Relaxed structures from a DFT study of the etch step *AlF2 + *O + HF(g) + HF(g) → *AlF2-F + *O-H + HF(g) (HF splitting its H-F bond over AlF2 and O, with a second HF as the proton's relay) on fluorinated α-Al2O3(0001), with 5.1 terminal F and 5.1 bridging F per nm²

They can include metastable forms, forms that only their symmetry keeps from distorting, and reference structures, such as a clean host or a free molecule. Many lattices were held, and may come from another functional. Learned potentials proposed many of the starting structures, and made any amorphous part.

A slab (56 Al, 30 F, 2 H and 70 O atoms), relaxed in r2SCAN+rVV10 with the first 42 atoms held:
158
Lattice="12.5758 0 0 -6.2879 10.891 0 0 0 25" pbc="T T F"
F 8.126 1.446 6.001
F 3.639 3.002 6.001
F -0.848 4.56 6
F 7.23 6.113 6.001
F 2.74 7.672 6
F -1.755 9.225 6
F 6.331 10.783 6
Al 0.031 0.167 7.603
Al 8.114 1.724 7.604
Al 3.624 3.28 7.603
Al -0.867 4.836 7.604
Al 7.217 6.391 7.604
Al 2.726 7.947 7.604
Al -1.766 9.503 7.603
F 8.436 0.029 8.319
F 3.944 1.584 8.319
F -0.547 3.14 8.318
F 7.538 4.697 8.318
F 3.046 6.253 8.318
F -1.445 7.808 8.318
F 6.639 9.364 8.318
O 11.106 0.622 8.385
O 1.325 1.072 8.357
O 6.614 2.178 8.385
O 9.409 2.628 8.357
O 2.123 3.734 8.385
O 4.918 4.184 8.357
O -2.368 5.29 8.385
O 0.427 5.74 8.357
O 5.716 6.846 8.385
O -4.065 7.295 8.357
O 1.225 8.402 8.385
O 4.02 8.852 8.357
O -3.267 9.957 8.384
O -0.472 10.407 8.357
Al 5.508 1.033 9.221
Al 1.017 2.589 9.221
Al 9.102 4.145 9.221
Al 4.61 5.701 9.221
Al 0.118 7.257 9.221
Al -4.372 8.813 9.221
Al 3.712 10.369 9.221
Al 2.663 0.47 9.541
Al 10.747 2.027 9.539
Al 6.256 3.583 9.541
Al 1.763 5.138 9.542
Al -2.727 6.694 9.54
Al 5.357 8.249 9.539
Al 0.865 9.805 9.541
O 4.29 0.111 10.467
O 6.812 0.526 10.487
O 9.612 0.899 10.464
O -0.2 1.667 10.466
O 2.322 2.081 10.488
O 5.119 2.454 10.466
O 7.884 3.221 10.463
O 10.407 3.635 10.485
O 0.626 4.01 10.467
O 3.391 4.779 10.466
O 5.913 5.194 10.484
O 8.713 5.566 10.461
O -1.099 6.336 10.464
O 1.423 6.748 10.486
O 4.22 7.122 10.465
O 6.983 7.894 10.46
O -3.067 8.308 10.484
O -0.271 8.678 10.467
O 2.493 9.446 10.465
O 5.015 9.861 10.487
O -4.761 10.236 10.466
Al 0.015 0.01 11.294
Al 8.101 1.566 11.29
Al 3.608 3.123 11.294
Al -0.887 4.679 11.296
Al 7.202 6.236 11.291
Al 2.708 7.788 11.291
Al -1.782 9.343 11.296
Al 5.377 1.031 11.815
Al 0.884 2.587 11.816
Al 8.97 4.145 11.817
Al 4.481 5.698 11.815
Al -0.02 7.253 11.819
Al -4.503 8.811 11.813
Al 3.582 10.365 11.813
O 8.355 0.141 12.639
O 11.158 0.515 12.621
O 6.663 2.074 12.625
O 9.187 2.488 12.65
O 2.172 3.625 12.626
O 4.695 4.04 12.646
O 7.451 4.807 12.626
O -2.309 5.179 12.613
O 0.206 5.596 12.646
O 2.969 6.364 12.648
O 5.766 6.737 12.623
O 8.286 7.162 12.628
O 1.273 8.293 12.623
O 3.798 8.708 12.646
O 6.562 9.477 12.645
O -3.217 9.853 12.626
O -0.694 10.264 12.647
O 1.105 0.93 12.65
O 3.867 1.696 12.651
O -0.626 3.25 12.655
O -1.531 7.915 12.654
Al 2.732 0.57 13.576
Al 10.812 2.126 13.579
Al 6.331 3.691 13.569
Al 1.829 5.237 13.573
Al -2.683 6.775 13.596
Al 5.431 8.344 13.569
Al 0.935 9.906 13.568
Al 12.462 0.003 13.882
Al 7.968 1.568 13.877
Al 3.48 3.119 13.884
Al -1.023 4.677 13.886
Al 7.092 6.223 13.882
Al 2.582 7.784 13.88
Al -1.914 9.335 13.885
O 6.869 0.421 14.726
O 2.37 1.978 14.736
O 5.968 5.09 14.724
F 8.668 5.696 14.687
O 1.476 6.645 14.731
O -3.021 8.205 14.736
O 5.068 9.751 14.728
F 9.547 0.995 14.756
O -0.424 1.517 14.759
F 5.041 2.568 14.801
O 7.66 3.086 14.762
O 10.459 3.539 14.751
F 0.555 4.128 14.793
O 3.171 4.634 14.758
O -1.313 6.192 14.76
F 4.144 7.236 14.801
O 6.763 7.741 14.752
F -0.344 8.795 14.8
O 2.272 9.3 14.755
F -4.838 10.345 14.803
O -2.215 10.857 14.761
Al 5.368 0.878 15.499
Al 0.864 2.437 15.499
Al 4.468 5.545 15.498
Al -0.025 7.103 15.503
Al -4.524 8.646 15.508
Al 3.567 10.208 15.498
Al 8.976 3.846 15.645
F 9.196 2.421 16.868
F 8.787 4.871 16.989
F 5.398 1.167 17.107
F 0.802 2.725 17.106
F 4.473 5.794 17.111
F -0.047 7.361 17.115
F -4.552 8.901 17.12
F 3.547 10.475 17.109
H 9.081 2.689 17.845
H 8.784 4.256 18.415
F 8.874 3.45 18.942

A slab (56 Al, 30 F, 2 H and 70 O atoms), relaxed in r2SCAN+rVV10 with the first 42 atoms held:
158
Lattice="12.5758 0 0 -6.2879 10.891 0 0 0 25" pbc="T T F"
F 8.126 1.446 6.001
F 3.639 3.002 6.001
F -0.848 4.56 6
F 7.23 6.113 6.001
F 2.74 7.672 6
F -1.755 9.225 6
F 6.331 10.783 6
Al 0.031 0.167 7.603
Al 8.114 1.724 7.604
Al 3.624 3.28 7.603
Al -0.867 4.836 7.604
Al 7.217 6.391 7.604
Al 2.726 7.947 7.604
Al -1.766 9.503 7.603
F 8.436 0.029 8.319
F 3.944 1.584 8.319
F -0.547 3.14 8.318
F 7.538 4.697 8.318
F 3.046 6.253 8.318
F -1.445 7.808 8.318
F 6.639 9.364 8.318
O 11.106 0.622 8.385
O 1.325 1.072 8.357
O 6.614 2.178 8.385
O 9.409 2.628 8.357
O 2.123 3.734 8.385
O 4.918 4.184 8.357
O -2.368 5.29 8.385
O 0.427 5.74 8.357
O 5.716 6.846 8.385
O -4.065 7.295 8.357
O 1.225 8.402 8.385
O 4.02 8.852 8.357
O -3.267 9.957 8.384
O -0.472 10.407 8.357
Al 5.508 1.033 9.221
Al 1.017 2.589 9.221
Al 9.102 4.145 9.221
Al 4.61 5.701 9.221
Al 0.118 7.257 9.221
Al -4.372 8.813 9.221
Al 3.712 10.369 9.221
Al 2.664 0.472 9.542
Al 10.746 2.025 9.542
Al 6.253 3.58 9.542
Al 1.765 5.137 9.538
Al -2.728 6.693 9.541
Al 5.359 8.251 9.54
Al 0.867 9.807 9.539
O 4.29 0.109 10.464
O 6.814 0.522 10.484
O 9.609 0.9 10.469
O -0.202 1.666 10.468
O 2.32 2.084 10.485
O 5.118 2.453 10.462
O 7.883 3.223 10.467
O 10.404 3.636 10.487
O 0.626 4.01 10.464
O 3.387 4.785 10.453
O 5.919 5.197 10.48
O 8.711 5.565 10.469
O -1.102 6.332 10.464
O 1.421 6.749 10.486
O 4.221 7.126 10.463
O 6.987 7.891 10.467
O -3.069 8.306 10.489
O -0.269 8.676 10.461
O 2.496 9.447 10.464
O 5.019 9.862 10.487
O -4.76 10.234 10.467
Al 0.019 0.011 11.296
Al 8.092 1.565 11.3
Al 3.609 3.129 11.295
Al -0.885 4.673 11.287
Al 7.199 6.232 11.294
Al 2.709 7.791 11.291
Al -1.776 9.348 11.29
Al 5.372 1.032 11.827
Al 0.891 2.583 11.819
Al 8.955 4.137 11.819
Al 4.477 5.705 11.805
Al -0.009 7.253 11.809
Al -4.499 8.813 11.817
Al 3.581 10.366 11.815
O 11.157 0.512 12.626
O 3.858 1.699 12.632
O 6.67 2.063 12.615
O 2.169 3.626 12.625
O 4.684 4.067 12.606
O -2.33 5.176 12.631
O 0.199 5.594 12.64
O 2.968 6.369 12.639
O 5.765 6.746 12.618
O 8.292 7.145 12.65
O -1.523 7.92 12.632
O 1.281 8.293 12.613
O 3.803 8.709 12.647
O 6.566 9.478 12.649
O -3.215 9.855 12.633
O -0.692 10.26 12.647
O 8.357 0.136 12.651
O 1.107 0.929 12.655
O 9.184 2.488 12.659
O -0.63 3.25 12.65
O 7.452 4.799 12.67
Al 2.759 0.582 13.596
Al 10.808 2.118 13.572
Al 6.265 3.66 13.605
Al 1.835 5.235 13.562
Al -2.648 6.8 13.552
Al 5.428 8.355 13.571
Al 0.94 9.891 13.57
Al 12.471 0.011 13.884
Al 7.932 1.546 13.89
Al 3.5 3.118 13.891
Al -1.006 4.675 13.875
Al 7.062 6.229 13.876
Al 2.583 7.776 13.879
Al -1.913 9.342 13.88
O 2.374 1.982 14.736
F 5.059 2.702 14.667
O 10.465 3.537 14.75
O 3.156 4.645 14.746
O 5.967 5.112 14.739
O -1.331 6.186 14.748
O 1.465 6.641 14.712
O -3.017 8.19 14.719
O 5.069 9.76 14.734
O 6.877 0.386 14.756
F 9.534 1.019 14.788
O -0.427 1.525 14.759
O 7.647 3.06 14.773
F 0.543 4.125 14.801
F 4.141 7.231 14.812
O 6.768 7.75 14.75
F -0.331 8.748 14.752
O 2.282 9.286 14.755
F -4.835 10.349 14.812
O -2.198 10.854 14.783
F 8.622 5.669 14.866
Al 8.943 3.985 15.434
Al 0.871 2.436 15.5
Al 4.453 5.533 15.499
Al -0.03 7.083 15.51
Al -4.513 8.656 15.498
Al 3.561 10.216 15.497
Al 5.467 0.385 15.818
F 5.484 1.803 16.902
F -0.7 10.103 16.974
F 0.842 2.69 17.112
F 8.77 4.033 17.113
F 4.478 5.719 17.123
F -0.03 7.171 17.135
F -4.531 8.881 17.115
F 3.507 10.546 17.097
H 6.276 2.22 17.51
H 7.815 3.284 17.772
F 7.13 2.705 18.218

A slab (56 Al, 29 F, 1 H and 70 O atoms), relaxed in r2SCAN+rVV10 with the first 42 atoms held:
156
Lattice="12.5758 0 0 -6.2879 10.891 0 0 0 25" pbc="T T F"
F 8.126 1.446 6.001
F 3.639 3.002 6.001
F -0.848 4.56 6
F 7.23 6.113 6.001
F 2.74 7.672 6
F -1.755 9.225 6
F 6.331 10.783 6
Al 0.031 0.167 7.603
Al 8.114 1.724 7.604
Al 3.624 3.28 7.603
Al -0.867 4.836 7.604
Al 7.217 6.391 7.604
Al 2.726 7.947 7.604
Al -1.766 9.503 7.603
F 8.436 0.029 8.319
F 3.944 1.584 8.319
F -0.547 3.14 8.318
F 7.538 4.697 8.318
F 3.046 6.253 8.318
F -1.445 7.808 8.318
F 6.639 9.364 8.318
O 11.106 0.622 8.385
O 1.325 1.072 8.357
O 6.614 2.178 8.385
O 9.409 2.628 8.357
O 2.123 3.734 8.385
O 4.918 4.184 8.357
O -2.368 5.29 8.385
O 0.427 5.74 8.357
O 5.716 6.846 8.385
O -4.065 7.295 8.357
O 1.225 8.402 8.385
O 4.02 8.852 8.357
O -3.267 9.957 8.384
O -0.472 10.407 8.357
Al 5.508 1.033 9.221
Al 1.017 2.589 9.221
Al 9.102 4.145 9.221
Al 4.61 5.701 9.221
Al 0.118 7.257 9.221
Al -4.372 8.813 9.221
Al 3.712 10.369 9.221
Al 2.663 0.468 9.538
Al 10.751 2.028 9.539
Al 6.259 3.585 9.54
Al 1.76 5.139 9.539
Al -2.728 6.693 9.544
Al 5.359 8.251 9.537
Al 0.864 9.804 9.543
O 4.294 0.113 10.465
O 6.811 0.534 10.497
O 9.615 0.905 10.472
O -0.199 1.665 10.462
O 2.324 2.079 10.481
O 5.126 2.457 10.474
O 7.886 3.214 10.476
O 10.403 3.629 10.494
O 0.626 4.008 10.464
O 3.389 4.782 10.455
O 5.918 5.195 10.485
O 8.712 5.56 10.465
O -1.1 6.333 10.464
O 1.422 6.749 10.482
O 4.219 7.125 10.463
O 6.979 7.896 10.451
O -3.065 8.309 10.477
O -0.271 8.68 10.467
O 2.493 9.451 10.463
O 5.014 9.862 10.485
O -4.76 10.235 10.462
Al 0.018 0.008 11.293
Al 8.11 1.564 11.291
Al 3.599 3.125 11.279
Al -0.885 4.677 11.305
Al 7.205 6.247 11.297
Al 2.701 7.79 11.291
Al -1.784 9.341 11.296
Al 5.379 1.031 11.818
Al 0.882 2.582 11.813
Al 8.983 4.146 11.83
Al 4.472 5.717 11.801
Al -0.027 7.248 11.824
Al -4.499 8.811 11.808
Al 3.591 10.358 11.816
O 8.353 0.141 12.633
O 11.165 0.513 12.618
O 1.11 0.926 12.64
O 3.869 1.695 12.648
O 2.171 3.62 12.616
O 4.673 4.049 12.611
O 7.462 4.783 12.642
O -2.3 5.169 12.621
O 0.211 5.592 12.641
O 2.965 6.361 12.641
O 5.771 6.719 12.629
O 8.281 7.168 12.601
O 1.275 8.289 12.617
O 3.802 8.7 12.639
O 6.564 9.471 12.636
O -3.21 9.856 12.616
O -0.688 10.27 12.65
O 6.674 2.092 12.672
O 9.172 2.499 12.713
O -0.621 3.243 12.65
O -1.535 7.914 12.653
Al 6.26 3.72 13.477
Al 2.725 0.559 13.573
Al 10.848 2.11 13.593
Al 1.827 5.235 13.573
Al -2.696 6.768 13.63
Al 5.44 8.332 13.57
Al 0.937 9.891 13.57
Al 8.011 1.532 13.885
Al 3.464 3.11 13.871
Al -1.021 4.676 13.898
Al 7.12 6.214 13.905
Al 2.587 7.779 13.879
Al -1.911 9.328 13.878
Al 6.185 10.873 13.882
F 8.677 5.807 14.646
O 6.878 0.425 14.729
F 9.573 0.948 14.745
O 2.384 1.968 14.736
F 5.079 2.576 14.742
O 3.184 4.627 14.742
O 5.978 5.045 14.71
O 1.485 6.642 14.729
O -3.013 8.225 14.737
O 2.278 9.299 14.74
O 5.072 9.738 14.714
O -0.393 1.493 14.76
O 10.529 3.494 14.773
F 0.581 4.121 14.776
O -1.289 6.197 14.759
F 4.153 7.218 14.795
O 6.761 7.737 14.755
F -0.33 8.806 14.781
F -4.822 10.337 14.777
O -2.215 10.85 14.763
O 7.737 3.033 14.977
Al 5.361 0.86 15.48
Al 0.879 2.429 15.507
Al 4.479 5.529 15.495
Al -0.012 7.107 15.513
Al -4.518 8.628 15.523
Al 3.582 10.171 15.526
H 7.179 2.826 15.751
Al 9.33 3.573 16.044
F 9.086 4.927 16.935
F 5.511 1.402 17.015
F 9.255 2.196 16.954
F 0.837 2.758 17.102
F 4.489 5.747 17.108
F -0.008 7.45 17.105
F -4.547 8.979 17.113
F 3.591 10.252 17.147
